Computed values

PBEsol predicts that ordered Rb3TeSe0.5S0.5 (P3) has a lowest optical phonon at the zone centre (negative if imaginary) of 49.75 cm⁻¹, a mean electronic relative permittivity of 3.971 and a long-wavelength refractive index (mean over directions) of 1.993.